Computed values

With r2SCAN + T-matrix and Boltzmann transport, we obtain for a Sn dopant on a Zn site in ZnInGaO4 [R3m] (ordered model, charge +2, no free-carrier scattering, 1e20 defects/cm³) (remark: this method missed its lab check on dopants that give free carriers; the defect's scattering is probably a little low; the real, disordered material conducts heat much less well) a mean defect-induced phonon scattering rate at 0.5 THz of 0.015 ns⁻¹, a mean defect-induced phonon scattering rate at 1 THz of 0.24 ns⁻¹, a mean defect-induced phonon scattering rate at 1.5 THz of 1.4 ns⁻¹, a mean defect-induced phonon scattering rate at 2 THz of 8.4 ns⁻¹, a mean defect-induced phonon scattering rate at 3 THz of 48 ns⁻¹ and a mean defect-induced phonon scattering rate at 4 THz of 36 ns⁻¹.
Calculations on a Cr dopant on a C site in 4H-SiC (4H polytype, quasi-cubic (k) C site, charge +1, 3 unpaired electrons, Cr relaxed off the site, like an interstitial beside a vacancy, no free-carrier scattering, 1e20 defects/cm³) with r2SCAN + T-matrix and Boltzmann transport (remark: this method missed its lab check on dopants that give free carriers; the defect's scattering is probably a little low; leaves out scattering by the defect's spin or reorientation) yield a mean defect-induced phonon scattering rate at 2 THz of 0.66 ns⁻¹, a mean defect-induced phonon scattering rate at 3 THz of 5.6 ns⁻¹, a mean defect-induced phonon scattering rate at 4 THz of 85 ns⁻¹, a mean defect-induced phonon scattering rate at 6 THz of 140 ns⁻¹, a mean defect-induced phonon scattering rate at 8 THz of 230 ns⁻¹ and a mean defect-induced phonon scattering rate at 12 THz of 160 ns⁻¹.
Calculations on Ge on Ga's site in α-Ga2O3 [R-3c] (charge +1, no free-carrier scattering, 1e20 defects/cm³) with PBEsol (partly with r2SCAN force constants) + T-matrix and Boltzmann transport (remark: the same calculation in r2SCAN missed its lab check on dopants that give free carriers; the defect's scattering is probably a little low) yield a mean defect-induced phonon scattering rate at 1.5 THz of 0.064 ns⁻¹, a mean defect-induced phonon scattering rate at 2 THz of 0.31 ns⁻¹, a mean defect-induced phonon scattering rate at 3 THz of 3.9 ns⁻¹, a mean defect-induced phonon scattering rate at 4 THz of 18 ns⁻¹, a mean defect-induced phonon scattering rate at 6 THz of 14 ns⁻¹ and a mean defect-induced phonon scattering rate at 8 THz of 41 ns⁻¹.
Calculations on a Zn dopant on a Be site in bromellite (BeO) (charge -2, no free-carrier scattering, 1e20 defects/cm³) with PBEsol (partly with r2SCAN force constants) + T-matrix and Boltzmann transport (remark: the same calculation in r2SCAN missed its lab check on dopants that give free carriers; the defect's scattering is probably a little low) yield a mean defect-induced phonon scattering rate at 3 THz of 59 ns⁻¹, a mean defect-induced phonon scattering rate at 4 THz of 470 ns⁻¹, a mean defect-induced phonon scattering rate at 6 THz of 140 ns⁻¹, a mean defect-induced phonon scattering rate at 8 THz of 240 ns⁻¹, a mean defect-induced phonon scattering rate at 12 THz of 210 ns⁻¹ and a mean defect-induced phonon scattering rate at 16 THz of 250 ns⁻¹.
With PBEsol (partly with r2SCAN force constants) + T-matrix and Boltzmann transport, we obtain for a Mg dopant on a Zn site in wurtzite ZnO [P63mc] (neutral, 1e20 defects/cm³) (remark: the same calculation in r2SCAN missed its lab check; the longest shear waves are probably too slow) a mean defect-induced phonon scattering rate at 0.5 THz of 0.0061 ns⁻¹ and a mean defect-induced phonon scattering rate at 1 THz of 0.088 ns⁻¹.
Calculations on a Li dopant on an Al site in wurtzite AlN [P63mc] (neutral, 2 unpaired electrons, 1e20 defects/cm³) with PBEsol (partly with r2SCAN force constants) + T-matrix and Boltzmann transport (remark: the same calculation in r2SCAN missed its lab check; leaves out scattering by the defect's spin or reorientation; the change in the bonds probably reaches beyond the atoms calculated; rough, as its electronic state depends on the k-points; sensitive to a small gap between the defect's levels) yield a mean defect-induced phonon scattering rate at 2 THz of 1.9 ns⁻¹, a mean defect-induced phonon scattering rate at 3 THz of 9.2 ns⁻¹, a mean defect-induced phonon scattering rate at 4 THz of 28 ns⁻¹, a mean defect-induced phonon scattering rate at 6 THz of 190 ns⁻¹, a mean defect-induced phonon scattering rate at 8 THz of 140 ns⁻¹ and a mean defect-induced phonon scattering rate at 12 THz of 160 ns⁻¹.
With PBEsol (partly with r2SCAN force constants) + T-matrix and Boltzmann transport, we obtain for an In dopant on a Hf site in monoclinic HfO2 (charge -1, no free-carrier scattering, 1e20 defects/cm³) (remark: the same calculation in r2SCAN missed its lab check on dopants that give free carriers; the defect's scattering is probably a little low; the host's anharmonic force constants fit less well than usual) a mean defect-induced phonon scattering rate at 1.5 THz of 1.2 ns⁻¹, a mean defect-induced phonon scattering rate at 2 THz of 3.8 ns⁻¹, a mean defect-induced phonon scattering rate at 3 THz of 13 ns⁻¹, a mean defect-induced phonon scattering rate at 4 THz of 22 ns⁻¹, a mean defect-induced phonon scattering rate at 6 THz of 19 ns⁻¹ and a mean defect-induced phonon scattering rate at 8 THz of 43 ns⁻¹.
With PBEsol (partly with r2SCAN force constants) + T-matrix and Boltzmann transport, we obtain for Te on Ge's site in diamond-cubic Ge [Fd-3m] (charge +2, no free-carrier scattering, 1e20 defects/cm³) (remark: the same calculation in r2SCAN missed its lab check on dopants that give free carriers; from a small supercell, whose images affect the defect strongly; the host's gap nearly or wholly closes in this functional) a mean defect-induced phonon scattering rate at 0.5 THz of 0.025 ns⁻¹, a mean defect-induced phonon scattering rate at 1 THz of 0.60 ns⁻¹, a mean defect-induced phonon scattering rate at 1.5 THz of 11 ns⁻¹, a mean defect-induced phonon scattering rate at 2 THz of 43 ns⁻¹, a mean defect-induced phonon scattering rate at 3 THz of 24 ns⁻¹ and a mean defect-induced phonon scattering rate at 4 THz of 25 ns⁻¹.